PBE0-D3(BJ)//ωB97X-D3(BJ) gives the ionizing collision of an electron with a free GaHI<sub>2</sub> molecule producing GaHI + I⁺ + 2e (remark: not checked against measurements) a thermochemical threshold energy at 0 K of 13.39 eV.

r2SCAN+rVV10 gives the reaction La-O + HF → La-F + H-O of one molecule with one La-O bond in amorphous-phase La<sub>2</sub>O<sub>3</sub> (at one 2.39 Å bond picked for a low transition state and for a low product, with the attacked La bonded to 6 O, and the leaving O to 3 La at angles of 105° and 106° to the bond, before the molecule comes) (remark: a learned potential made the glass) a Bader charge of the attacked La of 2.10 e and a Bader charge of the leaving O of -1.36 e.